Calculations on S replacing P in Ca3Ge2P4 (P2_1/c) (Wyckoff 4e, x = 0.0, y = 0.56, z = 0.75) with HSE (remark: further charges may be stable) yield a transition level ε(+1/-1) measured from the VBM of 1.32 eV and a transition level ε(+1/-1) measured down from the CBM of 0.06 eV.
Calculations on antisite Cs on the Tb sublattice in ZnTbCsSe3 (Cmcm) with r²SCAN+rVV10 with HSE06 band edges (remark: further charges may be stable; 4f levels left out) yield a transition level ε(-1/-2) measured from the VBM of 1.20 eV and a transition level ε(-1/-2) measured down from the CBM of 1.78 eV.
With r²SCAN with HSE06 band edges, we obtain for N replacing O in scheelite-type VYO4 (remark: further charges may be stable) a transition level ε(+3/+2) measured from the VBM of 1.14 eV, a transition level ε(+3/+2) measured down from the CBM of 3.26 eV, a transition level ε(+2/+1) measured from the VBM of 1.57 eV, a transition level ε(+2/+1) measured down from the CBM of 2.82 eV, a transition level ε(+1/0) measured from the VBM of 1.75 eV and a transition level ε(+1/0) measured down from the CBM of 2.65 eV.
Calculations on Cl replacing O in V3AlO9 (C2/c) (on the 8f position with (x, y, z) = (0.17, 0.04, 0.85)) with HSE (remark: further charges may be stable) yield a transition level ε(+1/0) measured from the VBM of 2.32 eV and a transition level ε(+1/0) measured down from the CBM of 1.57 eV.